Calculated properties

Al-doped HfO2/SiO2 bilayer on the Si(001) substrate, O atom (bonded to 1 Al at 1.81 Å and 2 Hf at 1.99 to 2.16 Å; 0.8 Å into the amorphous HfO2 from the SiO2/HfO2 interface nearest the channel's lower face) in a stack by HSE06 ΔSCF (remark: atoms' shifts narrowly missed their lab check; one small model of the interface; includes this model's interface dipole) → O 1s binding energy minus its mean inside the amorphous SiO2 on the top side of the channel -0.75 eV
bare α-Al2O3(0001), O atom (bonded to H and C, and to Al of the surface) of intact adsorbed iPrOH, coverage 0.73 per nm² by r²SCAN ΔSCF on r²SCAN+rVV10 geometries (remark: not checked against measurements) → core-level O 1s binding-energy shift (relative to O bonded to H and C in gaseous iPrOH) 1.29 eV, initial-state part of the O 1s shift (relative to O bonded to H and C in gaseous iPrOH) 2.50 eV, final-state (screening) part of the O 1s shift (relative to O bonded to H and C in gaseous iPrOH) -1.21 eV
amorphous ternary oxide containing indium and zinc in a mole ratio of 1 to 5, hydroxyl's O at interstitial H (charge +1) by LAK ΔSCF on r²SCAN geometries (remark: a learned potential made the glass; without the cell's charged background, about 0.2 eV higher per unit of positive charge; most sites include a lasting rearrangement of the glass) → O 1s core-level shift (CLS) averaged over 8 sites and referenced to the mean O binding energy in the defect-free film 1.92 eV, XPS binding-energy shift of O 1s from the oxygen average in the defect-free film (lowest value among 8 sites) 1.44 eV, O 1s chemical shift with respect to the average O 1s binding energy in the defect-free film, highest of 8 sites 2.64 eV
low-density amorphous InGaZnO4 (5.53 g/cm³), O atom (neighbours Ga at 1.88 Å (which has 4 O), In at 2.04 Å (4 O), In at 2.07 Å (5 O); 2.35 Å from the defect) at an O vacancy (charge +2; the missing O was bonded to 2 In and 1 Ga; nearest metals In at 2.1 Å, In at 2.5 Å, Ga at 2.6 Å, Ga at 3.2 Å and Zn at 3.6 Å) by HSE06 ΔSCF on r²SCAN geometries (remark: not checked against measurements; a learned potential made the glass; includes a lasting rearrangement of the glass; without the cell's charged background, about 0.2 eV higher per unit of positive charge) → XPS chemical shift ΔEb of the O 1s level relative to its mean in the defect-free film 0.64 eV
amorphous Al2O3 capped with amorphous HfO2, O atom (bonded to 3 Hf at 2.06 to 2.22 Å; 1.7 Å from the defect's centre; 2.6 Å into the amorphous HfO2 from the interface) at an O vacancy (charge +2; 4.1 Å into the amorphous HfO2 from the interface) in a stack by r²SCAN ΔSCF on HSE06 geometries (remark: atoms' shifts narrowly missed their lab check; one small model of the interface) → ΔEB(O 1s) relative to the same atom in the defect-free system 0.63 eV
low quartz (O2Si), silicon-site germanium adjacent to interstitial hydrogen, charge -1, atom: O with 1 Si at 1.59 Å and 1 Ge at 1.89 Å, 1.7 Å from the defect by r²SCAN ΔSCF (remark: such values missed their lab check) → ΔEB(O 1s) relative to the perfect crystal -2.93 eV, O 1s BE shift due to initial-state effects, relative to the perfect lattice -2.23 eV, final-state term of the O 1s CLS (referenced to the defect-free bulk) -0.70 eV
amorphous ternary oxide containing indium and zinc in a mole ratio of 1 to 3, O atom (neighbours In at 2.10 Å (which has 5 O), Zn at 2.14 Å (4 O), In at 2.16 Å (5 O), In at 2.20 Å (6 O); 2.87 Å from the defect) at an O vacancy holding one H (charge +1; as H on metal; the missing O was bonded to 2 In and 2 Zn; nearest metals In at 2.1 Å, Zn at 2.2 Å, In at 2.5 Å, Zn at 2.7 Å and Zn at 2.7 Å) by r²SCAN ΔSCF (remark: not checked against measurements; a learned potential made the glass; without the cell's charged background, about 0.2 eV higher per unit of positive charge) → XPS chemical shift ΔEb of the O 1s level relative to its mean in the defect-free film 0.18 eV
monoclinic ZrO2(010) sandwiched between TiN(001) electrodes with an excess of 5.5 O atoms/nm², O atom (bonded to 1 Al at 1.85 Å and 3 Zr at 2.27 to 2.29 Å; bonded to the added Al; 4.4 Å into the monoclinic ZrO2(010) from the electrode's outer plane) at Al on Zr's site (3.4 Å into the monoclinic ZrO2(010) from the electrode's outer plane) in a stack by LAK ΔSCF on r²SCAN geometries (remark: atoms' shifts narrowly missed their lab check; one small model of the interface; includes a wider rearrangement of the stack; atoms move off their sites) → ΔEB(O 1s) relative to the same atom in the defect-free system 0.64 eV
amorphous SiO2 capped with amorphous Al2O3, O atom (bonded to 1 Si at 1.64 Å and 1 Al at 1.68 Å with an angle of 129°; 3.5 Å from the defect's centre; 0.7 Å into the amorphous SiO2 from the interface) at interstitial H (charge +1; 1.5 Å into the amorphous SiO2 from the interface) in a stack by HSE06 ΔSCF (remark: atoms' shifts narrowly missed their lab check; one small model of the interface; includes a wider rearrangement of the stack; not converged with the cell's size) → ΔEB(O 1s) relative to the same atom in the defect-free system 0.07 eV
amorphous In-Ga-Zn oxide (In:Ga:Zn = 2:1:3), O atom (neighbours Ga at 1.90 Å (which has 5 O), In at 2.06 Å (4 O), In at 2.18 Å (6 O); 2.57 Å from the defect) at interstitial H (charge -1; as H on metal; nearest metals Zn at 1.7 Å, In at 2.0 Å, Zn at 3.0 Å, In at 3.0 Å and Zn at 3.5 Å) by r²SCAN ΔSCF (remark: not checked against measurements; a learned potential made the glass; usually not the lowest form at this charge; without the cell's charged background, about 0.2 eV higher per unit of positive charge) → XPS chemical shift ΔEb of the O 1s level relative to its mean in the defect-free film -0.36 eV
(001)-oriented monoclinic HfO2 on amorphous SiO2, O atom (bonded to 4 Hf at 2.09 to 2.44 Å; 2.7 Å from the defect's centre; 2.5 Å into the monoclinic HfO2 from the interface) at an O vacancy (charge -2; 1.8 Å into the monoclinic HfO2 from the interface) in a stack by r²SCAN ΔSCF on HSE06 geometries (remark: atoms' shifts narrowly missed their lab check; one small model of the interface) → O 1s core-level shift (CLS) referenced to the mean binding energy within the m-HfO2 in the absence of the defect -0.58 eV
SiO2/GaN(1-100) interface, O atom (bonded to 2 Si at 1.61 Å with an angle of 119°; 1.6 Å into the amorphous SiO2 from the interface) in a stack by r²SCAN ΔSCF on HSE06 geometries (remark: atoms' shifts narrowly missed their lab check; one small model of the interface) → O 1s core-level shift with respect to the mean binding energy in the a-SiO2 interior -0.11 eV